Computed values

HSE06 predicts that polar orthorhombic (Pca21) Hf0.5Zr0.5O2 with Sn on 12.5% of the cation sites (stress-free, one quasi-random Hf14Zr14Sn4O64 cell, single domain, axis 1 the long one and 3 along the polarization as counted from fluorite) (remark: not checked against measurements) has a stress-form piezoelectric constant (e33) of -2.26 C/m², a stress-form piezoelectric constant (e31) of -3.71 C/m², a stress-form piezoelectric constant (e32) of -2.15 C/m², a stress-form piezoelectric constant (e15) of -0.57 C/m² and a stress-form piezoelectric constant (e24) of 0.40 C/m².
HSE06 gives an interstitial tungsten atom in wurtzite GaN (P6₃mc, hexagonal) (lowest formation energy configuration for each q) (remark: not checked against measurements) a defect relaxation volume in charge state +4 at E_F = E_VBM of 22.8 Å^3, a relaxation volume at charge +4, Fermi level at the bottom of the conduction band of 47.2 Å^3, a sensitivity of the defect formation energy to biaxial tensile strain in the (001) plane, charge state +4, electron chemical potential at the VBM of -572 meV/%, a strain derivative of the defect formation energy for uniaxial stress along [100] (tensile strain positive), charge state +4, E_F at the VBM, minimum over defect orientations of -205 meV/% and a strain coefficient of the formation energy (tension positive) for uniaxial loading along [100] with free lateral relaxation, most positive over orientations, charge +4, Fermi level at E_V of -189 meV/%.
LAK on r2SCAN geometries gives an O atom (neighbours Zn at 1.96 Å (which has 3 O), In at 2.12 Å (5 O), Zn at 2.20 Å (4 O), In at 2.24 Å (6 O); 2.62 Å from the defect) at an O vacancy (charge +1; the missing O was bonded to 4 Zn; nearest metals Zn at 1.7 Å, Zn at 2.0 Å, Zn at 2.4 Å, Zn at 2.5 Å and Zn at 3.4 Å) in a-In-Zn-O (cation ratio In:Zn = 1:3) (remark: a learned potential made the glass; this form is never the stable one in HSE06) a s-orbital spin population in the atom's PAW sphere of 0.006 electrons and an atomic p spin population (PAW sphere) of 0.036 electrons.
r2SCAN predicts that interstitial Pt in diamond cubic Si (Fd-3m) (in its lowest form at each charge) (remark: one charge would lose its carrier to a band) has an E(+1/0) - E_VBM of -0.11 eV, a dε(+1/0)/dP, referenced to the VBM of -6 meV/GPa and a d[E_C − ε(+1/0)]/dP of -12 meV/GPa.
RPBE//rev-vdW-DF2 gives the decomposition of surface-bound CH₃CNHCH₂ to surface-bound CH₃CNHCH and hydrogen adatom on Rh(111) a barrier height from the adsorbed reactant to the transition state of 0.36 eV.
r2SCAN gives Cu dissolved interstitially in low-k organosilicate glass (SiCOH) with two CH3 groups for every three Si (in charge state +1, mean value across supercells) (remark: not checked against measurements; the glass is a bond-switching model) an E_m (10 Å, from lowest-energy site) of 0.78 eV.
r2SCAN gives a Ga atom (bonded to 5 O at 1.85 to 2.32 Å) in amorphous In-Ga-Zn oxide (In:Ga:Zn = 2:1:1) (defect-free, quenched sample 1) (remark: such values missed their lab check; a learned potential made the glass) a ⁷¹Ga C_Q of -18.2 MHz and an electric field gradient asymmetry parameter of 0.83.
PBE0-D3(BJ)/SMD//B3LYP-D4 predicts that the aqueous cleavage of the Si-O bond of SiF3-OSiH3 (a cluster model of SiO2) by water (helped by NH3) (3 further explicit waters, etchant at 1 mol/L, an alternative to the lowest path found, associative path) (remark: this method missed its lab check) has a Δ‡G at 25 °C (greatest increase from the reactants or any preceding local minimum) of 57.6 kJ/mol.
ωB97M-V//ωB97X-D3(BJ) predicts that ion-pair production in the gas phase (e + MgBr(OH) → MgBr⁺ + OH⁻ + e) (remark: not checked against measurements) has a thermodynamic threshold (T = 0 K) of 10.47 eV.
HISS predicts that a single H2O inserted into amorphous In-Ga-Zn oxide (4:2:3 cation ratio) as an intact molecule or an OH pair (mean over sites beside voids) (remark: a learned potential made the glass; not checked against measurements, and a related check on crystals missed) has a ΔE(molecule → 2 OH) of -0.59 eV.
transition-state theory on r2SCAN+rVV10 predicts that the reaction [C4H9S]* + CoCp2 → C5H5* + [C4H9S]Co(C5H5) (CoCp2 = bis(cyclopentadienyl)cobalt) at a full inhibitor layer of butanethiol (bound by BuSH → C4H9S* + ½ H2; 6.1 per nm²), less one molecule per cell, on clean copper (111) surface (10 Pa gas pressure, 1.48 nm² cell) (remark: not checked against measurements; a lower path may exist; an inhibitor lifts off the surface, over an unknown barrier; an unconfirmed saddle; the separated products may be too high; with estimated vibrations) has a log10 of the net turnover frequency in s⁻¹ at 150 °C, neglecting competing reactions of -23.1, a log10 of the net turnover frequency in s⁻¹ at 250 °C, neglecting competing reactions of -19.0 and a log10 of the net turnover frequency in s⁻¹ at 350 °C, neglecting competing reactions of -16.1.
r2SCAN+rVV10 gives a free-standing (100) film of 6 cation layers cut from monoclinic (P21/c) Hf0.5Zr0.5O2 (Hf and Zr in alternate planes, 1×2 cell, bare) (remark: this method missed its lab check) a deviation of the cation interplanar spacing d_1,2 from its bulk value (planes indexed from the surface, averaged over the two film surfaces) of -2.1 %, a deviation of the cation interplanar spacing d_2,3 from its bulk value (planes indexed from the surface, averaged over the two film surfaces) of 0.2 % and a deviation of the cation interplanar spacing d_3,4 from its bulk value (planes indexed from the surface, averaged over the two film surfaces) of -0.3 %.
ωB97M-V//r2SCAN+rVV10 predicts that the reaction Ga(THF)* + 3 F* → Ga vacancy + GaF3(THF)(g) at a top Ga atom (originally bonded to 3 F and 2 O) on fluorinated β-Ga₂O₃ (010) surface with an F coverage of 11.6 nm⁻² (1.37 nm² surface cell) (remark: not checked against measurements; the surface is metastable, as it has a lower form) has a desorption energy (E_des) of the etch product of 5.30 eV.
r2SCAN+rVV10 gives W(CO)₆ adsorbate on NH₂/NH-terminated β-Si₃N₄(0001) (6.0 NH₂ nm⁻², 6.0 NH nm⁻²) (molecularly adsorbed at 0.67 per nm²) (remark: not checked against measurements; at best metastable, as a reacted form is lower in r2SCAN+rVV10) an E_slab+ads − E_slab − E_ads,free of -0.43 eV.
r2SCAN+rVV10 gives Te-substituted anatase TiO₂ (1 Te on Ti sites per 16 formula units) (sp. gr. C2, zero external stress) (remark: not checked against measurements) a mean distance between titanium and its coordinating neighbours of 1.949 Å, a Ti-site ECoN of 5.9, a mean distance between tellurium and its coordinating neighbours of 2.066 Å and a Te-site ECoN of 5.8.
HSE06 on r2SCAN geometries predicts that an O atom (bonded to 3 Zn; to 4 Zn without the defect; 3.51 Å from the defect) at an O vacancy holding two H (charge 0; as two H on metals; the missing O was bonded to 3 In and 1 Zn; nearest metals In at 2.1 Å, Zn at 2.3 Å, In at 2.5 Å, In at 2.6 Å and Zn at 3.4 Å) in amorphous In-Ga-Zn oxide (In:Ga:Zn = 1:1:2) (remark: such values missed their lab check; a learned potential made the glass; includes a lasting rearrangement of the glass) has a ¹⁷O quadrupolar coupling constant C_Q of 3.73 MHz.
ωB97X-D3(BJ) predicts that the complex of BCl₂CH₂CH₃ with Al(C₂H₅)₂Cl formed when BCl₃ and Al(C₂H₅)₃ exchange ligands in the gas phase (spin singlet) has a ΔS with respect to the free reactants at 298 K and 1 bar of -181.7 J/(mol K), a bond length d_Cl–Al of the additional bond between the two reacting species of 2.31 Å, a Cl-Al Mayer bond order (extra bond between the reactants) of 0.61 and a q_Hirshfeld (first reactant fragment) of -0.01 e.
HSE06-D3(BJ)//r2SCAN+rVV10 predicts that the reaction YCl2* + F* → Y vacancy + YFCl2(g) at a top Y atom (originally bonded to 3 O and 3 F) on fluorinated bixbyite Y2O3(111), with 3.1 F per nm² (1.94 nm² cell) (remark: not checked against measurements; a state may be metastable) has a desorption energy (E_des) of the etch product of 8.76 eV.
r2SCAN + a Boltzmann size-effect model gives epsilon-Ti₂N ((110) single crystal, in-plane transport perpendicular to [001], fully diffuse surface scattering (p = 0)) (remark: not checked against measurements; its bulk resistivity comes from a calculation that missed its lab check) a 295 K resistivity of a 5 nm-thick film of 54.8 micro-ohm cm, a 295 K resistivity of a 10 nm-thick film of 46.2 micro-ohm cm and a 295 K resistivity of a 20 nm-thick film of 41.6 micro-ohm cm.
r2SCAN gives an interstitial chlorine atom in RuAl (Pm3̄m, cubic) (most favorable position, Cl surrounded by 2 Al and 4 Ru atoms) a q_Bader(Cl) of -1.03 e and a Cl Bader volume of 13.3 Å^3.
PBE0-D3(BJ) gives gaseous MoCl5(NCO) a molecular dipole moment of 0.67 D, a highest occupied molecular orbital eigenvalue, ε_HOMO of -9.00 eV, a calculated HOMO-LUMO separation of 3.32 eV, a ZPE of 53.4 kJ/mol, a standard molar entropy S°_m(298 K) of 460 J/(mol K) and a harmonic frequency of the strongest IR band of 2315 cm-1.
RPBE//r2SCAN+rVV10 gives the reaction O-H* + CoCp2 → O-Co(C5H5)* + CpH (first ligand exchange) on α-cristobalite SiO₂(101) terminated by 4.9 non-geminal single silanol groups per nm² (1.63 nm² surface cell) (remark: r2SCAN+rVV10 missed its lab check on barriers; a higher saddle may lie on the way; a spin crossing wasn't calculated) a ΔE‡ (from the adsorbed state) of 1.37 eV, a TS energy vs. separated reactants of 1.64 eV and a backward barrier from the adsorbed products of 0.82 eV.
r2SCAN+rVV10 predicts that a neutral S atom on P's site in bare InP (001) slab with a mixed-dimer 2×4 reconstruction (2.77 nm² surface cell) (remark: includes a rearrangement of the surface) has a Bader charge of the S atom (in the fifth atomic layer) of -1.00 e.
CCSD(T)//ωB97X-D3(BJ) predicts that the gas-phase dissociative ionization e⁻ + AlH(AsH3) → Al(AsH3)⁺ + H + 2 e⁻ (remark: not checked against measurements; the neutral has a lower form) has a thermodynamic threshold (T = 0 K) of 8.45 eV.